Simulation summary

According to DFT (PBEsol), Pd3Si4 (C2/m) (+2% biaxial strain in the (001) plane) has a density of states N(E) averaged over approximately E_F ± 0.2 eV of 0.327 states/eV per atom and a mean in-plane stress (negative in compression) of 3.481 GPa.